Computed values

P on Se's site beside P on Se's site in the same plane in free-standing monolayer 2H-WSe2 / HSE06 hybrid DFT (remark: not checked against measurements) / binding energy (positive if they attract) (between neutral defects) 0.07 eV
Y substituting for Mo adjacent to V_Te in free-standing monolayer 2H-MoTe$_2$ / r2SCAN+rVV10 (remark: not checked against measurements) / binding energy (positive if they attract) (between neutral defects) 0.80 eV